{"compound": "Re3Ga", "space_group": "Cmcm, no. 63", "method": "LDA (VWN)", "density of states within about 0.2 eV of the Fermi level [states/eV per atom]": 0.562}
{"compound": "InBi", "space_group": "Pmmn, no. 59", "method": "PBE+SOC", "density of states within about 0.4 eV of the Fermi level [states/eV per atom]": 0.489}
{"compound": "Cd4Hg3SeTe6", "space_group": "R3m, no. 160", "method": "PBEsol+U", "calculated band gap [eV]": 0.00}
{"compound": "TbAg2Ga", "space_group": "Fm-3m, no. 225", "system": "ε_[001] = -1.6%, uniaxial", "method": "DFT (PBEsol)", "density of states within about 0.2 eV of the Fermi level [states/eV per atom]": 1.987, "mean Fermi velocity [10⁵ m/s]": 1.304, "spin polarisation near the Fermi level [%]": -82.50, "largest spin moment on one atom [μB]": 5.760, "energy relative to the unstrained cell [meV/atom]": 0.434, "uniaxial stress, positive in tension [GPa]": -0.437}
{"compound": "Li2MgIn", "space_group": "Fm-3m, no. 225", "method": "DFT (PBEsol)", "lowest optical phonon at the zone centre (negative if imaginary) [cm⁻¹]": 153.0}
{"compound": "cubic SrZrO3", "method": "optB88-vdW", "mean electron mass [electron masses]": 0.50}
{"compound": "In2GaAl3N6", "space_group": "Cm", "system": "-1.5% biaxial strain in the (001) plane", "method": "HSE06@PBE", "calculated smallest direct gap [eV]": 2.589}
{"compound": "Fe6CoPt", "space_group": "P4/mmm, no. 123", "system": "ε_[110] = -1%, uniaxial", "method": "DFT (PBE)", "mean transverse strain [%]": 0.375}